DFT results

Q: What does DFT-PBE give for neutral interstitial nitrogen in wurtzite AlN (#186) (48-atom simulation cell, N-rich chemical potentials)?
A: The E_form is 4.74 eV.

Q: What does revTPSS give for a neutral missing antimony atom (site 2 of 5) in Ga2Al3Sb5 (#8) (supercell size: 30 atoms, reference: pure elements) (remark: doubtful: it includes the strain energy of another functional's geometry)?
A: The E_form is 3.37 eV.

Task: estimate the PET-OMat-S (machine-learned potential) result for a neutral interstitial hydrogen atom in WSiC2 (#186) (supercell size: 32 atoms, reference: pure elements).
Answer: E_form -0.14 eV

Q: What does PET-OMat-S+D3(BJ) (machine-learned potential) give for neutral antisite gallium on the tellurium sublattice in In3GaTeSe3 (#156) (supercell size: 32 atoms, reference: pure elements)?
A: The E_form is 1.70 eV.